Formula; System; Theory; Remark; Result
polar o-phase (Pca21) ZrO2 (111) film with 5 layers of metal ions and vacuum on both sides; polar axis: c, biaxial strain: -3%, adsorbates per 43 Å² cell: 1 OH⁻ (positive face) + 1 H⁺ (negative face); LDA on r2SCAN+rVV10 geometries; "not checked against measurements; rough, as the bare film leaves this phase"; reaction energy relative to the bare film per pair of charges added to the surfaces, with uptake of H2O (negative if favorable) -1.482 eV
polar o-phase (Pca21) HfO2 (111) film with 5 layers of metal ions and vacuum on both sides; bulk P along [001], H2O surface density of 3 per 45 Å² on each of the two faces; r2SCAN+rVV10; "this method missed its lab check; includes the effect of the field from its faces' net charge"; energy of adsorption on the initially bare film, per H2O (negative when energetically favoured) -1.492 eV